First-principles data

Crystal & Space group & System & Method & Result \\
\hline
BeHgZn2S4 & R3m & -1.5% uniaxial strain along [1-100] & PBEsol & atomic volume 19.1 Å3/atom \\
AlBa$_2$Si & R3m, rhombohedral & with the lattice vectors of Ba$_2$GaAl & r2SCAN & electronic DOS in a window of about ±0.2 eV centered on the Fermi energy 0.850 states/eV per atom; average Fermi velocity 3.130 10⁵ m/s; polarization-averaged intraband plasma energy 2.711 eV; basal-plane Drude plasma energy ħω_p 3.010 eV; unscreened plasma frequency along c 1.980 eV; ρ$_{0λ}$ averaged over transport directions 25.07 10⁻¹⁶ Ω m² \\
Br$_2$HfI$_4$Li$_2$ & C2/m, monoclinic & - & r2SCAN & E$_f$ -1.45 eV per atom \\
SrCaSb & I4/mmm & at 2 GPa & r2SCAN & volumetric change -5.022 % \\